Calculations on Ag at the Ti position in tetragonal STO (spin magnetic moments of 1 and 0 μB in charge states -2 and -3, respectively) with HSE06 (remark: depends on the cell's size; may include a distortion of the host itself; such barriers missed their lab check, and real ones can be far lower) yield an E_b,n (classical, CC diagram, q = -2 before capture) of 0.01 eV, a Marcus barrier for electron capture in charge state -2 of 0.00 eV and a ΔE_b for h⁺ capture (Marcus), initial charge state -3 of 0.29 eV.
Calculations on aqueous [Sn(C6H6O7)(H2O)] (distorted seesaw, singlet, ligand bound by 1 alcohol OH and 2 carboxyl O, protonated at carboxyl O and coordinated alcohol O; ligand, in any protonation state: citrate) with B3LYP-D4/C-PCM with no outer waters yield a shortest Sn–O bond distance to the ligand's carboxyl O of 2.178 Å, a longest bonded Sn–O(carboxy) distance of 2.200 Å, a bond length from Sn to the ligand's alcohol OH of 2.381 Å and a Sn–O(H2O) bond length of 2.485 Å.
Calculations on rutile-type TiO₂ with 2 substitutional Sc on the Ti sublattice and 1 vacancy on the O sublattice per 8-formula-unit cell (lowest arrangement found, (110) film clamped to the lattice of RuO2, space group Imm2, the ideal rutile cell's axes a ≤ b) with LDA (remark: not checked against measurements; for one orientation of the dopants; the film keeps a shear from its dopants' order; undoped rutile TiO2 comes out much too soft; includes local shifts around the defects) yield a P_ion (formal charges) of 11.1 μC cm⁻².
Calculations on a parallel bilayer of GaSe-type AlSe on HfSe₂ in AbC BccB stacking (stacking listed bottom to top, anions in uppercase, layers strained to a common in-plane lattice constant) with rev-vdW-DF2 (remark: not checked against measurements; sensitive to the choice of valence shells) yield an energy relative to AbC AbbA stacking of 17.07 meV per unit cell and a van der Waals gap (distance between facing atomic planes) of 3.235 Å.
With r²SCAN, we obtain for a single quintuple layer of Ga₂Se₂Te in the α-In₂Se₃ type with Se-Ga-Te-Ga-Se atomic sheets from the bottom (polar starting point (bottom metal in tetrahedra, top metal in octahedra), relaxed) (remark: not checked against measurements; rough, as the gap is nearly or fully closed; the polar form is unstable; another form is lower than the polar one) a calculated band gap of 0.11 eV.
With r²SCAN, we obtain for N on Se's site in 2H-WSe2 in P63/mmc (net spin 1 μB at charge 0 and 0 μB at charge -1) (remark: such barriers missed their lab check, and real ones can be far lower) a ΔE_b for h⁺ capture (Marcus), initial charge state -1 of 0.56 eV.
With r²SCAN, we obtain for oxygen vacancy (V_O) close to the interface between amorphous La₂O₃ and amorphous SiO₂ (0.8 Å into the amorphous La2O3 from interface 2, total charge +1, reaction: H in the O vacancy → the vacancy + H on a nearby anion) (remark: one path at one site in one model; not checked against measurements) an activation energy of the forward reaction of 1.45 eV, an activation energy of the reverse reaction of 0.40 eV and a total-energy change from initial to final state of 1.05 eV.
With r²SCAN, we obtain for a self-supporting film (orientation (010), thickness 3.96 nm) of orthorhombic ZrSi₂ (zirconium disilicide) in Cmcm, orthorhombic (slab of 26 atomic planes cleaved to leave Si 2.14 Å above the underlying Zr plane on each face, conduction along [001] at 300 K) (remark: not checked against measurements) a ballistic conductance per unit width of 19.6 G₀/nm, an area-normalized ballistic conductance of 0.383 ×10¹⁵ S/m², a conductance per unit cross section relative to bulk in the ballistic limit of 1.02 and a σ/σ_bulk (same constant τ) of 0.911.
With r²SCAN, we obtain for interstitial vanadium diffusion in bixbyite indium(III) oxide in Ia3̄, cubic (path: the lowest for long-range travel, charge +3) (remark: the supercell may bias an open shell's anisotropy; a doubtful electronic state; it may have changed its form; not checked against measurements) a diffusion barrier at -1.5% volume change under isotropic (hydrostatic) strain of 1.701 eV, a lowest migration barrier over all orientations under -2% biaxial strain in the (001) plane of 1.463 eV and a minimum hopping barrier among orientations at ε = -1% under uniaxial stress σ ∥ [110] of 1.462 eV.
Calculations on SiHCl3 adsorbed on Si-terminated PtSi(011) (axes b < a < c) precovered with 3.8 CH2CHCH2 per nm² (in-plane cell area 1.58 nm²) with rev-vdW-DF2 yield a net Bader charge of the adsorbate of -0.02 e, an adsorption-induced work function shift Δφ of 0.03 eV and a top harmonic vibrational frequency of the adsorbed species of 2232 1/cm.
Calculations on an antiparallel bilayer of GaSe-type InS on ZrSe₂ in AbC AccA stacking (stacking listed bottom to top, anions in uppercase, layers strained to a common in-plane lattice constant) with optB86b-vdW (remark: not checked against measurements; sensitive to the choice of valence shells) yield a van der Waals gap (distance between facing atomic planes) of 3.000 Å.
Calculations on oxygen vacancy (V_O) close to the interface between amorphous La₂O₃ and amorphous HfO₂ (z = 3.2 Å into a-HfO₂ (z = 0 at interface 1), bonding neighbors: 4 Hf) with HSE06 (remark: one site in one model; this method missed its lab check) yield a Fermi contact coupling of 177Hf at the atom carrying the most spin, charge state +1 of 135.8 MHz.
Calculations on Ti on In's site at the P core of the 90° Shockley partial in InP in F-43m (Burgers vector 1/6⟨112⟩, line along ⟨110⟩, glide plane (111), core structure: glide set, with the double-period reconstruction, one defect per 16.7 Å of line) with HSE06 on r²SCAN geometries (remark: the same calculation in r2SCAN missed its lab check in Si) yield a dislocation binding energy of the defect with charge 0, positive if attractive of 0.20 eV and a dislocation binding energy of the defect with charge +1, positive if attractive of 0.15 eV.
Calculations on C on O's site next to a vacancy of O in HfZrO4 in Pc (polar orthorhombic phase, Hf and Zr in alternate (001) planes, charge -1, spin 1/2, on the O site with 1 Hf and 2 Zr at a mean 2.11 Å and the O site with 2 Hf and 2 Zr at a mean 2.19 Å, about C1 symmetry, nucleus: Hf with 6 O at 2.09 to 2.29 Å and 1 C at 2.15 Å, 6.35 Å from the atom with the most spin) with DD-PBE0 on HSE06 geometries (remark: this charge is never the stable one; the isotropic part lacks core polarization) yield an isotropic hyperfine coupling constant of ¹⁷⁷Hf of 41.1 MHz and an axial part (A∥ − A_iso)/2 of the ¹⁷⁷Hf hyperfine tensor of 1.47 MHz.
Calculations on the gas-phase dissociative ionization e⁻ + Ni(CO)2(NCMe) → Ni(CO)2⁺ + MeCN + 2 e⁻ (NCMe: acetonitrile) with B2GP-PLYP-D3(BJ)//ωB97X-D3(BJ) (remark: not checked against measurements) yield a thermodynamic threshold (T = 0 K) of 10.12 eV.
With r²SCAN, we obtain for Y interstitial in a-Ta₃N₅ (net charge +3, mean of per-cell minimum-energy sites) (remark: this method missed its lab check; a learned potential made the glass) a separation of the yttrium atom from its closest neighbor of 2.25 Å.
With transition-state theory on PBEsol with r²SCAN+rVV10's prefactor, we obtain for a single Mo adatom at a type-A step edge (square microfacet) of Al(111) (remark: the same calculation in r2SCAN+rVV10 missed its lab check on barriers; a lower site may have been missed; the adatom is metastable, as it's lower once it enters or rearranges the surface) a step-down hop rate per path at 25 °C of 2.2e-11 s⁻¹, a step-down hop rate per path at 100 °C of 1.1e-06 s⁻¹, a step-down hop rate per path at 250 °C of 0.26 s⁻¹ and a step-down hop rate per path at 400 °C of 250 s⁻¹.
Calculations on the reaction Co(iPr-amd)2(g) + SiH3N(CH3)2(g) → CoSi(s) + CH3NCH2(g) + 4 CH3CCH(g) + 2 CH3CN(g) + 8 H2(g) + N2(g) (iPr-amd: N,N'-diisopropylacetamidinate) with RPBE//rev-vdW-DF2 (remark: this method missed its lab check, putting depositions too far uphill) yield a reaction energy from total electronic energies of 10.10 eV, a Δ_rG at 200 °C, p_i = 1 bar for every gas of -1.87 eV, a Δ_rG at 300 °C, p_i = 1 bar for every gas of -3.91 eV and a Δ_rG at 400 °C, p_i = 1 bar for every gas of -5.97 eV.
With r²SCAN+rVV10 with HSE06 band edges, we obtain for the Ag interstitial in cubic ordered InAs₀.₂₅P₀.₇₅ in P4̄3m, cubic (atomically ordered alloy, growth limit most favourable to defect formation, silver chemical potential of 0 eV measured from the element) (remark: a lower state may be missing; not checked against measurements) a charge-state +1 formation energy (E_F at the VB maximum) of 0.60 eV and a midgap formation energy of 1.17 eV.
Calculations on the reaction HfCl3* → HfCl2* + Cl* (further dissociation; following HfCl4 → HfCl3* + Cl*; the grafted Hf is bonded to one N of the surface) on bare cubic TaN(100), distorted (A = 1.54 nm² per surface cell) with transition-state theory on r²SCAN+rVV10 (remark: not checked against measurements; its electronic state is in doubt; the ideal slab's distortion is peculiar to this cell) yield a log k (base 10, s⁻¹), 100 °C of 4.3, a log k (base 10, s⁻¹), 200 °C of 6.0, a log k (base 10, s⁻¹), 300 °C of 7.2 and a log k (base 10, s⁻¹), 400 °C of 8.0.
Calculations on B at the Si position neighboring N at the C position in zincblende silicon carbide (3C polytype, charge 0, C3v symmetry, atom: the defect's B, with 3 C as neighbours) with r²SCAN yield an on-site force constant along the stiffest axis (all other atoms fixed) of 21.6 eV/Å², an intermediate principal value of the onsite force-constant tensor Φ_ii (all other atoms clamped) of 21.5 eV/Å² and a minimum principal value of the onsite force-constant tensor Φ_ii (all other atoms clamped) of 10.4 eV/Å².
Calculations on interstitial H near the interfaces of ZrO₂ over SiO₂ on Si(001) (at 1.4 Å from interface 2 into a-SiO₂ (first a-SiO₂/ZrO₂ interface), q = +1: bonded to 1 O, q = -1: bonded to 3 Zr) with TASK (remark: one site in one model; its depth differs with its charge; the same calculation in HSE06 missed its lab check) yield a defect level (+1/-1) above E_V of silicon of 0.51 eV.
With HSE06-D3(BJ) on r²SCAN+rVV10 geometries, we obtain for antiparallel-stacked bilayer MgBr₂ (AbC CbA) (stacking sequence read from the bottom up, capital letters denote anions) (remark: not checked against measurements; sensitive to the layer spacing, which this method didn't relax) a total energy relative to the AbC AcB stacking of 67.19 meV per unit cell.
Calculations on P on Si's site next to interstitial H in ZrSiO4 in I41/amd (charge 0, Cs symmetry, local vibrational mode: the 4th highest of 5, in a phonon gap) with r²SCAN (remark: its lab check passed, but had no case like this) yield a harmonic frequency shift on replacing the defect's hydrogen with deuterium of -46.5 1/cm and a harmonic isotopic frequency ratio ω_H/ω_D (D substituted for the H atom of the defect) of 1.060.
Calculations on Y on Al's site next to a vacancy of Al in wurtzite AlN in P63mc (charge -2, spin 1/2, about Cs symmetry, nucleus: Al with 5 N at 1.86 to 2.23 Å, 1.86 Å from the atom with the most spin) with DD-PBE0 on HSE06 geometries yield a ²⁷Al nuclear quadrupole coupling constant (NQCC) of 8.88 MHz and a ∫(ρ↑ − ρ↓) dV over the atom's Voronoi cell of -0.009 electrons.
With DD-PBE0 on HSE06 geometries, we obtain for Mg at the Ga position neighboring Mn at the Ga position in wurtzite gallium nitride in P6₃mc, hexagonal (charge 0, spin 3/2, about Cs symmetry, nucleus: Ga with 4 N at 1.94 to 1.95 Å, 3.22 Å from the atom with the most spin, mean of 2 alike) (remark: the isotropic part lacks core polarization) an isotropic hyperfine parameter a(⁶⁹Ga) of 19.8 MHz and a ⁶⁹Ga anisotropic hyperfine parameter b (A∥ = a + 2b) of 1.68 MHz.
Calculations on one Br atom on free-standing graphene with a single C vacancy whose 3 rim atoms are replaced by N (activated complex for permeation) with r²SCAN+rVV10 (remark: bonds of the sheet break open) yield a strain energy of the sheet of 5.60 eV and a total magnetization of 0.00 μ_B.
With binary-encounter-Bethe (BEB) theory on G0W0 levels//ωB97X-D3(BJ), we obtain for gaseous S(OMe)2 (name: dimethoxosulfur) (remark: this method missed its lab check) a maximum total electron-impact ionization cross section of 13.0 Å².
Calculations on an O atom (bonded to 2 In and 2 Zn at 1.93 to 2.25 Å) in amorphous In-Ga-Zn oxide (In:Ga:Zn = 2:1:3) (defect-free, quenched sample 6) with LAK on r²SCAN geometries (remark: such values missed their lab check; a learned potential made the glass; the sign means little, as η is near 1) yield a ¹⁷O quadrupole coupling constant (C_Q) of -2.31 MHz.
With binary-encounter-Bethe (BEB) theory on G0W0 levels//ωB97X-D3(BJ), we obtain for gaseous TaCl4(NH2) (name: amidotetrachlorotantalum) (remark: not checked against measurements) a σ_ion (total, electron impact, 12 eV) of 0.265 Å², a σ_ion (total, electron impact, 15 eV) of 2.86 Å², a σ_ion (total, electron impact, 20 eV) of 8.04 Å², a σ_ion (total, electron impact, 30 eV) of 14.7 Å², a σ_ion (total, electron impact, 50 eV) of 19.8 Å² and a σ_ion (total, electron impact, 70 eV) of 20.7 Å².
With rev-vdW-DF2//r²SCAN+rVV10, we obtain for the reaction O-H* + Si2Cl6 → O-Si(SiCl3)Cl2* + HCl (first ligand exchange; SiCl3 = trichlorosilyl) on OH-covered a-InGaZnO₄ with 6.9 OH nm⁻² (A = 1.16 nm² per surface cell) (remark: r2SCAN+rVV10 missed its lab check on barriers; a barrierless path may exist; a higher saddle may lie on the way; a lower path may exist; one patch of a glass that a learned potential made) a transition state energy with respect to the isolated reactants of -0.41 eV and a barrier for the back reaction of the adsorbed products of 0.71 eV.
Calculations on Sb at the Zn position in wurtzite zinc oxide (defect charge +2, spin magnetic moment 1 μ_B) with r²SCAN yield a minimum principal value of the onsite force-constant tensor Φ_ii of the antimony atom of 22.9 eV/Å², a middle eigenvalue of the on-site force-constant matrix of Sb of 24.9 eV/Å² and an on-site force constant of Sb along the stiffest direction of 24.9 eV/Å².